Computed values

We ran optB88-vdW//rev-vdW-DF2 on adsorbed CH3CO on Rh(100) (remark: the same calculation in rev-vdW-DF2 missed its lab check) and found that its formation energy w.r.t. CH4(g) + H2O(g) + H2(g) is 1.01 eV.

When substitutional Co on the Si site (CoSi) in zinc-blende SiGe [F-43m, #216] (an ordered alloy, charge -2, spin 3/2, about Td symmetry, nucleus: Si with 4 Ge at 2.40 to 2.41 Å, 5.53 Å from the atom with the most spin, mean of 6 alike) is calculated with hybrid DFT (HSE06) (remark: the isotropic part lacks core polarization), the A_iso(²⁹Si) is -0.43 MHz and the ²⁹Si anisotropic hyperfine parameter b (with A∥ = a + 2b) is -0.09 MHz.

When the alternating A- and B-type close-packed steps on the (0001) surface of Co [P63/mmc, #194] (unreconstructed, one layer high, from the vicinal (0 1 -1 10) surface with terraces 10.6 Å wide, mean of two alternating steps) is calculated with RPBE on rescaled PBEsol geometries (remark: the same calculation in r2SCAN+rVV10 missed its lab check), the E_step per period along the step is 392 meV and the ledge energy per unit length is 155.9 meV/Å.

We ran rev-vdW-DF2 on RuF5* → RuF4* + F* on a RuSi(110) slab (CsCl type, Ru/Si-terminated) with a preadsorbed F coverage of 10.3 nm⁻² (0.97 nm² cell) (remark: this method missed its lab check on clean surfaces' barriers; the surface itself rearranges; the layer rearranges into a lower form than its reference; an adsorbed state may be short-lived; the layer has a lower arrangement that the search missed; counts from the reactant's rearranged layer; the top may be too high, as its layer is in a higher form than the reactant's; the search may have missed a lower arrangement of the layer; may include a further rebuilding of the surface; the layer is metastable; no saddle was found on the path) and found that its top of the proposed energy profile, referenced to the adsorbed reactant is 0.36 eV.

We ran DFT (r2SCAN) on a P–Hf defect pair (PSi–HfSi) in β-Si3N4 (charge -3) and found that its net atomic charge from Bader analysis for one N atom 2.9 Å from the center of the defect is -2.15 e, its average Bader charge of 2 N atoms 3.4 Å from the defect center is -2.30 e, its net atomic charge from Bader analysis for one N atom 3.5 Å from the center of the defect is -2.23 e, its net atomic charge from Bader analysis for one Si atom 3.6 Å from the center of the defect is 3.08 e, its net atomic charge from Bader analysis for one Si atom 3.7 Å from the center of the defect is 3.08 e and its net atomic charge from Bader analysis for one Si atom 3.9 Å from the center of the defect is 3.07 e.

When SiICH3(ads) on the mixed Mo–Si termination of tetragonal MoSi2(110) is calculated with optB88-vdW//rev-vdW-DF2 (remark: the same calculation in rev-vdW-DF2 missed its lab check; some starts fell apart, so it may be short-lived), the E_f (vs. CH4(g), SiH4(g), HI(g), H2(g)) is -1.80 eV.

When Be on Al's site in alpha-Al2O3 [R-3c] (net spin 2 μB at charge +1 and 1 μB at charge 0) is calculated with DFT (r2SCAN) (remark: from an extrapolated curve; such values missed their lab check), the structural relaxation energy of the q = +1 state from the atomic positions of the q = 0 state is 0.71 eV and the Huang–Rhys factor in charge state +1, starting from the geometry of charge state 0 is 10.

We ran RPBE//rev-vdW-DF2 on CHOH on the Al-terminated (110) surface of D0₂₃ ZrAl3 (remark: the same calculation in rev-vdW-DF2 missed its lab check) and found that its formation energy w.r.t. CH4(g) + H2O(g) + H2(g) is 2.10 eV.

When the ligand transfer F* + B(CH3)3 → CH3* + BF(CH3)2, which hands CH3 to a top Al atom (originally bonded to 5 F) on 5-fold site of α-AlF3(01-12) (1.92 nm² cell) is calculated with ωB97M-V//r2SCAN+rVV10 (remark: r2SCAN+rVV10 missed its lab check on barriers), the activation barrier relative to the adsorbed state is 0.70 eV, the saddle-point energy relative to the separated reactants is 0.00 eV, the Ea,rev (from the adsorbed products) is 0.17 eV and the overall barrier including desorption (largest rise from any state to a later one) is 1.90 eV.

When Si3H8 adsorbed on Si-terminated MnP-type RhSi(011) (axes b < a < c) precovered with 12.6 Si per nm² (1.58 nm² cell) is calculated with rev-vdW-DF2 (remark: the search may have missed a lower arrangement of the layer), the Si–H bond length in the adsorbate is 1.50 angstrom and the d_Si–Si of the adsorbed species is 2.35 angstrom.

When Sn [I41/amd, #141] (white-tin-type structure, in shear on (010) along [100], other stresses relaxed) is calculated with DFT (r2SCAN), the minimum eigenvalue of the acoustic tensor at 14% shear strain is 6.0 GPa.

When the reaction AsH* → As* + H* (decomposition of an adsorbed fragment; the group's H moves to a surface Ge atom that is two bonds from its site) bridging the two atoms of one dimer (Ge and Ge) on otherwise clean Ge(001)-2×1 (2.56 nm² cell) is calculated with RPBE//r2SCAN+rVV10 (remark: not checked against measurements), the energy of the products relative to the reactants is 0.47 eV.

When the band of the O-H stretch of OH bonded to Si (one mode per cell) at the reacting site before the step O-MoOCl3* + H → O-MoOCl2* + HCl (earlier: MoOCl4 binds at O-H and loses Cl as HCl) on α-cristobalite SiO2(101) with 4.9 single silanols per nm² (1.6 nm² cell) is calculated with DFT (PBEsol), the mean length of the bonds involved in the stretch is 0.973 angstrom.

When the band of the Ga-O stretch of OH bonded to Ga (2 modes per cell) at the reacting site after the step O-GaMe2* + H2O → O-GaMe(OH)* + CH4 (earlier: GaMe3 binds at O-H and loses Me as CH4) on a-InGaZnO4 surface at a coverage of 6.9 OH/nm² (1.2 nm² cell) is calculated with DFT (PBEsol) (remark: not checked against measurements; one small patch, and a learned potential made the glass; the product may have lower forms), the IIR per cell (E ⊥ surface) is 12 km/mol.

When substitutional Li on the Cd site (LiCd) in CdMg3Te4 [P-43m, #215] (an ordered alloy, with the pure elements as reservoirs) is calculated with hybrid DFT (HSE06) (remark: a lower state may be missing; not checked against measurements), the formation energy with the Fermi level at midgap is -0.42 eV, the favored charge state for the Fermi level at the gap center is -1 e, the E_f(q = +1, EF = E_VBM) is 0.42 eV and the E_f(q = -1, EF = E_VBM) is 0.96 eV.

When the recoil ejection of Hf from the surface of chlorine-modified monoclinic HfO2(-111) (formerly bare, O substituted by 2 Cl, 3.1 per nm²) (kick along the outward normal to the Hf atom, which has 5 Hf-O and 1 Hf-Cl bonds to the surface and lies 2.63 Å below the highest atom, 1.31 nm² cell at 0 K, one trajectory after a recoil of 22.56 eV, the departing fragment being the kicked atoms with any ligands that hung on them, less any that have broken away) is calculated with r2SCAN molecular dynamics (remark: may be off, as the trajectory didn't conserve energy well), the kinetic energy of the departing fragment along the surface normal at t = 10.41 fs is 20.64 eV, the kinetic energy of the departing fragment along the surface normal at t = 22.27 fs is 17.08 eV, the kinetic energy of the departing fragment along the surface normal at t = 35.43 fs is 13.46 eV, the kinetic energy of the departing fragment along the surface normal at t = 47.62 fs is 10.56 eV, the kinetic energy of the departing fragment along the surface normal at t = 64.22 fs is 7.11 eV and the kinetic energy of the departing fragment along the surface normal at t = 85.56 fs is 4.20 eV.

We ran DFT (r2SCAN) on Sb impurity at the bcc-Mo Σ13(510)[001] STGB (one solute atom per 0.76 nm²) (remark: this method missed its lab check) and found that its impurity segregation energy from substitutional solution in bulk molybdenum, energetically most favourable site (negative if bound) is -1.10 eV.

We ran ωB97X-D3(BJ) on the product complex of the gas-phase protolysis Rh(MeCp)(chd) + CH3OH → Rh(CH3O)(chd) + MeCpH (singlet; MeCpH: 1-methylcyclopentadiene, chd: 1,3-cyclohexadiene) and found that its S − ΣS(free reactants) at 298 K, 1 bar is -162.1 J/(mol K) and its Hirshfeld charge of the first reactant fragment is 0.29 e.

We ran LAK on r2SCAN geometries on a Zn atom (bonded to 5 O; to 4 O without the defect; 2.64 Å from the defect) at interstitial H (charge -1; as a hydroxyl; nearest metals Zn at 2.5 Å, Zn at 2.6 Å, Zn at 2.6 Å, Zn at 2.7 Å and In at 2.7 Å) in a-InZnO (In:Zn = 1:5) (remark: such values missed their lab check; a learned potential made the glass; it may ionize in a larger cell; metals trap two of the electrons, and in HSE06 such forms are almost never as stable as charge +1; includes a lasting rearrangement of the glass) and found that its electric quadrupole interaction constant C_Q(⁶⁷Zn) is 14.5 MHz.

When an Y–Y defect pair (YZr–YZr) in ZrHfO4 [Pc, #7] (polar orthorhombic phase, Hf and Zr in alternate (001) planes, charge -1, spin 1/2, about C1 symmetry, nucleus: O with 2 Hf at 2.05 to 2.25 Å and 1 Zr at 2.18 Å, 2.38 Å from the atom with the most spin) is calculated with r2SCAN on HSE06 geometries (remark: this charge is never the stable one), the ¹⁷O CQ is -3.76 MHz and the site spin magnetisation (Voronoi-cell integration) is 0.252 electrons.

We ran r2SCAN on HSE06 geometries on Na on a lattice site (NaC) in diamond (C) (charge -2, spin 1/2, about C3v symmetry, nucleus: C with 4 C at 1.52 to 1.55 Å, 2.23 Å from the atom with the most spin, mean of 3 alike) and found that its site spin magnetisation (Voronoi-cell integration) is 0.038 electrons.

We ran r2SCAN ΔSCF on r2SCAN+rVV10 geometries on an O atom (in C5H7CuO2; bonded to C, and to Al of the surface) of the adsorbed product of the step Cu(acac)2 → Cu(acac)* + acac* on Al(111) (clean surface) (coverage 0.91 per nm²) (remark: not checked against measurements; the product may have lower forms) and found that its EB(O 1s) + Φ(adsorbate-free surface) − EB(O 1s of O bonded to 2 H in gas-phase H2O) is -3.80 eV, its O 1s binding-energy shift excluding final-state relaxation, with the pre-adsorption surface work function added (reference: O bonded to 2 H in gas-phase H2O) is 1.14 eV and its final-state (FS) term of the O 1s CLS (ref. O bound to 2 H in H2O gas, adsorbate-free surface WF added) is -4.94 eV.

We ran rev-vdW-DF2 on an ordered monolayer of the alcohol C12H26O (R-OH → RO* + ½ H2, R = dodecyl) on unmodified silver (111) (remark: this kind of calculation missed its lab check) and found that its coverage Γ of lowest E per molecule (tested at 3.97, 4.63 and 5.56) is 3.97 molecules/nm².

When an O atom (neighbours In at 2.09 Å (which has 5 O), In at 2.11 Å (6 O), In at 2.18 Å (5 O)) in amorphous In-Ga-Zn oxide (In:Ga:Zn = 1:1:2) (defect-free, quenched sample 7, rearranged to a lower form, 1 eV broadening, energy scale calibrated to ZnO's measured peak) is calculated with r2SCAN with half a core hole (remark: not checked against measurements; a learned potential made the glass), the O K-edge absorption cross section at the 1st of 4 peaks is 1.18 Mb, the O K-edge absorption cross section at the 2nd of 4 peaks is 0.90 Mb, the O K-edge absorption cross section at the 3rd of 4 peaks is 0.69 Mb and the σ_abs at the 4th of 4 O K-edge maxima is 0.66 Mb.

When a 6-layer stack of BN in Ab Ca Ab Ca Ab Bc stacking (sites lettered from the bottom, anions in capitals) is calculated with r2SCAN+rVV10 (remark: not checked against measurements), the difference in mean electrostatic potential at the atomic sites (layer 2 minus layer 1, counted from the bottom) is -90.2 mV, the charge transfer (CT) in electrons from lower layer 1 to upper layer 2 is 2.99 ×10¹² cm⁻², the difference in mean electrostatic potential at the atomic sites (layer 3 minus layer 2, counted from the bottom) is 118.9 mV, the charge transfer (CT) in electrons from lower layer 2 to upper layer 3 is -3.29 ×10¹² cm⁻², the difference in mean electrostatic potential at the atomic sites (layer 4 minus layer 3, counted from the bottom) is -117.4 mV and the charge transfer (CT) in electrons from lower layer 3 to upper layer 4 is 3.31 ×10¹² cm⁻².

When substitutional Li on the Ga site (LiGa) in beta-Ga2O3 [C2/m, #12] (charge 0, spin 1, on the Ga site with 4 O at a mean 1.84 Å, about C1 symmetry, nucleus: O with 2 Ga at 1.89 to 2.01 Å and 1 Li at 1.94 Å, 2.98 Å from the atom with the most spin) is calculated with PBEsol on HSE06 geometries, the ¹⁷O A_iso is -15.4 MHz, the anisotropic ¹⁷O hyperfine coupling constant b (A∥ = a + 2b) is -47.4 MHz, the ¹⁷O CQ is -7.79 MHz and the site spin magnetisation (Voronoi-cell integration) is 0.635 electrons.

We ran transition-state theory with Eckart tunneling on r2SCAN-D4//ωB97X-D3(BJ) on the formation of Ru(SiH2ClO)ClF4 from RuOF4 and SiH2Cl2 via gas-phase addition (remark: not checked against measurements; spin-contaminated; part of the path wasn't followed, so the barrier may be higher; needs a change of spin, so may be far slower; may be far slower at low pressure; a path in another spin may be far faster) and found that its log10(k∞/cm³ molecule⁻¹ s⁻¹) at 100 °C on the singlet surface is -28.7, its log10(k∞/cm³ molecule⁻¹ s⁻¹) at 200 °C on the singlet surface is -25.7, its log10(k∞/cm³ molecule⁻¹ s⁻¹) at 300 °C on the singlet surface is -23.7 and its log10(k∞/cm³ molecule⁻¹ s⁻¹) at 400 °C on the singlet surface is -22.3.

When bare SrO-terminated tetragonal SrTiO3(001) after adsorption of 14.9 HF per nm² (1.21 nm² cell) is calculated with r2SCAN+rVV10 (remark: a rebuilt layer, which a real surface needn't reach), the mean q_Bader(O) before modification, lifted surface O bonded to 2 added H atoms is -1.39 e, the mean Bader charge on the modified surface, lifted O bonded to 2 added H is -1.29 e, the d_avg of uncleaved oxygen–strontium back bonds before the surface is modified (surface O subsequently raised and coordinated by 2 added H) is 2.757 angstrom and the average post-modification O–Sr bond distance over the unbroken backbonds of lifted surface O coordinated to 2 added H is 2.682 angstrom.

We ran DFT (r2SCAN) on cleavage on the (001) plane of NiAl3 [Pnma] (cementite-type structure, axes c < a < b, cut between atomic planes 1.10 Å apart, with Al outermost on both sides) and found that its cleavage stress σ at an opening of 0.15 Å (unrelaxed) is 11.9 GPa, its cleavage stress σ at an opening of 0.3 Å (unrelaxed) is 18.2 GPa, its cleavage stress σ at an opening of 0.45 Å (unrelaxed) is 21.0 GPa, its cleavage stress σ at an opening of 0.54 Å (unrelaxed) is 21.4 GPa, its cleavage stress σ at an opening of 0.6 Å (unrelaxed) is 21.3 GPa and its cleavage stress σ at an opening of 0.8 Å (unrelaxed) is 19.5 GPa.

When the gas-phase reaction Zr(OH)(OMe)3 → Zr(OH)(OMe)2 + OMe is calculated with a collision-limit estimate on ωB97M(2)//PBE0-D3(BJ) (remark: not checked against measurements), the log10(k∞,max/s⁻¹) at 200 °C is -33.3, the log10(k∞,max/s⁻¹) at 300 °C is -24.1 and the log10(k∞,max/s⁻¹) at 400 °C is -17.7.

When an Al/Cu-terminated η2-CuAl(001) slab (axes b < c < a) with adsorbed atomic P (1.23 nm² cell) is calculated with r2SCAN+rVV10//rev-vdW-DF2 (remark: not checked against measurements; the surface itself rearranges; lies above a mixture of thinner and denser layers in rev-vdW-DF2), the adsorbate formation energy averaged over the layer, 7.3 nm⁻², with chemical potentials set by PH3(g) and H2(g) is -0.76 eV and the adsorbate formation energy averaged over the layer, 8.1 nm⁻², with chemical potentials set by PH3(g) and H2(g) is -0.65 eV.

We ran rev-vdW-DF2 on the reaction CH3NC(CH2)NCH3* → CH3NCNCH3* + CH2* on Si-terminated CoSi2(111) precovered with 5.4 Cl per nm² (1.12 nm² cell) (remark: not checked against measurements; the surface itself rearranges; the layer rearranges into a lower form than its reference; the layer has a lower arrangement that the search missed) and found that its reaction energy with each species adsorbed separately is -0.11 eV.